Simulation summary

At the PET-MAD-S 1.6+D3(BJ) (machine-learned potential) level, ZnCd4S5 (I-4m2) shows a bulk modulus of 65 GPa.
At the PBEsol+D3(BJ)-ATM level, CaOF (C2/m) shows a bulk modulus of 97 GPa.
According to PET-MAD-S 1.6 (machine-learned potential), K4Na2SbBi (P-6m2) has a bulk modulus of 13 GPa.
According to GFN1-xTB (tight binding), SnSi7 (P-4m2) has a bulk modulus of 82 GPa.
At the r²SCAN level, Sc6GeTe3Se2 (C2/m) shows a bulk modulus of 74 GPa.
At the MACE-MPA-0 (machine-learned potential) level, Cd2AgCu3Si2Se4Te4 (C2) shows a bulk modulus of 46 GPa.
According to GGA-PBEsol, Ir2ZrTiY (I-4m2) has a bulk modulus of 149 GPa.
At the MACE-MPA-0 (machine-learned potential) level, MgSc2GeO6 (R3) (on the lattice of MgSc2HfO6) shows a bulk modulus of 104 GPa.
According to MACE-MPA-0 (machine-learned potential), InAlO3 (R3c) has a bulk modulus of 167 GPa.
According to CHGNet 0.3.0 (machine-learned potential), VCr2GaO6 (R3) (remark: not the ground state) has a bulk modulus of 156 GPa.
At the r²SCAN level, scandium orthoarsenate (ScAsO4) (P2_1/c) shows a bulk modulus of 207 GPa.
At the GGA-PBEsol level, HgCdMgSe3 (C222_1) shows a bulk modulus of 50 GPa.
According to SG4, Zr2Sr2N5 (P4/mmm) has a bulk modulus of 116 GPa.
At the SevenNet-0 (machine-learned potential) level, Co4FeRu (Pmmm) shows a bulk modulus of 252 GPa.
At the MACE-MPA-0 (machine-learned potential) level, TiMoPd4 (C2/m) shows a bulk modulus of 182 GPa.
According to GGA-PBEsol, CoFeSi (P6_3/mmc) has a bulk modulus of 219 GPa.
At the SevenNet-0 (machine-learned potential) level, silver aluminum diselenide (AgAlSe2) (P4_2/m) shows a bulk modulus of 6 GPa.
According to SG4, ZnPt5Si (P4/mmm) has a bulk modulus of 240 GPa.
At the GAM level, Al2NiCo (Fm-3m) shows a bulk modulus of 151 GPa.
At the MACE-MPA-0 (machine-learned potential) level, Au2Rh2Ca4CN (I4/mmm) shows a bulk modulus of 76 GPa.
According to PET-OMat-S (machine-learned potential), ZrTiFe2Ir2Ga2 (P-4m2) has a bulk modulus of 192 GPa.
According to SevenNet-l3i5 (machine-learned potential), In6NP4As (P3m1) has a bulk modulus of 62 GPa.
At the SevenNet-l3i5 (machine-learned potential) level, Ba4Hf3RuO12 (P4/mmm) shows a bulk modulus of 157 GPa.
According to r²SCAN, Y2MgS3 (P-3m1) has a bulk modulus of 88 GPa.